Simulation summary

TiRh3 (space group Pm-3m), Fe substituting for Ti, 1 in 8; r²SCAN; energy of substitution 2.38 eV
Sn₃Ge₄C(112̄0) slab (space group P3m1), thickness t = 8.1 Å; r2SCAN+rVV10; calculated band-gap energy 0.00 eV
Ac2NOCl (space group P3m1), neutral N vacancy, 30-atom cell, from the pure elements; HSE06 (remark: doubtful: it includes the strain energy of another functional's geometry); E_form 3.57 eV
ordered NbWS₂.₅Te₁.₅ (space group P3m1), substitutional vanadium impurity at the niobium site (site 2 of 2), 1 in every 6 substituted; rVV10 (remark: doubtful); DOS spin polarization near E_F -10.17 %; total spin moment per cell 4.455 μB